Simulation summary

formula; case; method; remark; ¹⁷O NMR quadrupolar coupling parameter C_Q [MHz]
underdense amorphous InGaZnO4 of density 5.24 g/cm³; O atom (bonded to 1 In and 2 Ga at 1.85 to 2.08 Å), quenched structure 3, no defects; LAK on r2SCAN geometries; "such values missed their lab check; a learned potential made the glass"; 5.68
amorphous ternary oxide containing indium and zinc in a mole ratio of 5 to 1; O atom (bonded to 2 In and 2 Zn at 2.00 to 2.17 Å), quenched structure 2, no defects; LAK on r2SCAN geometries; "such values missed their lab check; a learned potential made the glass"; -1.72
amorphous In-Ga-Zn oxide (In:Ga:Zn = 3:1:2); "O atom (bonded to 3 In; 3.87 Å from the defect) at an O vacancy (charge +2; the missing O was bonded to 3 In and 1 Zn; nearest metals In at 2.4 Å, In at 2.4 Å, In at 2.4 Å, Zn at 2.9 Å and In at 3.2 Å)"; LAK on r2SCAN geometries; "such values missed their lab check; a learned potential made the glass"; 3.65